Computed values

| Formula | Space group | Case | Theory | Remark | Result |
|---|---|---|---|---|---|
| PtNi$_{3}$ | R$\bar{3}$m | FM spin arrangement | r²SCAN | - | density of states within about 0.4 eV of the Fermi level 1.062 states/eV per atom; spin polarisation near the Fermi level -70.59 %; largest spin moment on one atom 0.898 μB |
| Ba$_{2}$Ti$_{2}$Fe$_{2}$As$_{4}$O | I4/mmm | ε$_{biax}$ = +2.4% in the (001) plane | GGA-PBE | doubtful | density of states within about 0.4 eV of the Fermi level 0.721 states/eV per atom; energy relative to the unstrained cell 12.64 meV/atom; mean in-plane stress, positive in tension 4.212 GPa |